First-principles data

At the r²SCAN level, Cr3PdP4 [Pm, monoclinic] shows a chromium 3d density of states at the Fermi energy per eV per chromium atom of 0.89, a palladium 4d density of states at the Fermi energy per eV per palladium atom of 0.47 and a phosphorus 3p density of states at the Fermi energy per eV per phosphorus atom of 0.27. At the r²SCAN level, Zr2Pd4Pt3 [C2/m, monoclinic] (remark: metallic, and in good metals electrons carry most of the heat) shows a B/G of 2.77, a vl of 4.67 km/s, a shear sound velocity of 2.31 km/s, a Debye velocity of 2.59 km/s, a Debye temperature of 305 K and a κL,min of 0.81 W m⁻¹ K⁻¹. At the r2SCAN+U level, chromium ferrite [P41, tetragonal] shows an energy above the hull (EAH) of 4 meV atom⁻¹ and a crystallographic density Dx of 5.11 g/cm³. At the r²SCAN level, Tl2BiF5 [Immm] shows an energy above the hull (EAH) of 50 meV atom⁻¹, a cohesive energy of 3.57 eV per atom, a crystallographic density Dx of 7.00 g/cm³ and a DFT+SOC formation energy of -2.095 eV per atom.